- NbRb2Br4Cl2 [No. 139]: r2SCAN+rVV10 distance to the convex hull 0.0 meV per atom, atomization energy per atom 3.58 eV atom⁻¹, crystal density 3.93 g/cm³